DFT results

Crystal & Space group & System & Theory & Result \\
\hline
GeSi$_{2}$ & P$\bar{3}$m1 & - & r²SCAN & lattice constant a 3.895 Å; lattice constant c 9.535 Å; density 3.414 g/cm³; mean distance to the nearest neighbour 2.369 Å; shortest distance from Ge to its first shell of neighbours 2.391 Å; longest distance from Ge to its first shell of neighbours 2.406 Å \\
Ga$_{3}$InAs$_{3}$N & Pm & under uniaxial strain of +3.6% in the [001] direction & r²SCAN & lattice constant a 6.300 Å; lattice constant b 3.853 Å; lattice constant c 6.949 Å; density 5.540 g/cm³; mean distance to the nearest neighbour 2.242 Å; shortest distance from N to its first shell of neighbours 1.973 Å \\
Au2AgZn & P4/mmm & - & r²SCAN & lattice constant a 3.022 Å; lattice constant c 7.233 Å; density 14.26 g/cm³; mean distance to the nearest neighbour 2.748 Å \\
Zr$_{4}$RuAlC$_{2}$ (zirconium ruthenium aluminum carbide) & P$\bar{6}$m2 & - & r²SCAN & lattice constant a 3.282 Å; lattice constant c 14.13 Å; density 6.514 g/cm³; mean distance to the nearest neighbour 2.451 Å \\
Al$_{2}$PSb & R3m & under an applied pressure of 3 GPa & r²SCAN & lattice constant a 4.060 Å; lattice constant c 40.02 Å; density 3.605 g/cm³; mean distance to the nearest neighbour 2.438 Å; shortest distance from P to its first shell of neighbours 2.343 Å; longest distance from P to its first shell of neighbours 2.438 Å \\
TaVPt$_{6}$ intermetallic & Cmmm & biaxially strained by +1.6% in the (001) plane & r²SCAN & lattice constant a 5.610 Å; lattice constant b 8.102 Å; lattice constant c 5.465 Å; density 18.75 g/cm³; mean distance to the nearest neighbour 2.723 Å; shortest distance from Pt to its first shell of neighbours 2.714 Å \\
Si$_{2}$CGe & I$\bar{4}$2d & biaxially strained by -2.25% in the (001) plane & r²SCAN & lattice constant a 4.859 Å; lattice constant c 9.803 Å; density 4.041 g/cm³; mean distance to the nearest neighbour 2.031 Å; shortest distance from Ge to its first shell of neighbours 2.327 Å; longest distance from Ge to its first shell of neighbours 2.327 Å \\
YSc$_{2}$In$_{2}$N$_{5}$ (yttrium scandium indium nitride) & Imm2 & - & r²SCAN & lattice constant a 3.292 Å; lattice constant b 4.673 Å; lattice constant c 16.31 Å; density 6.336 g/cm³; mean distance to the nearest neighbour 2.279 Å \\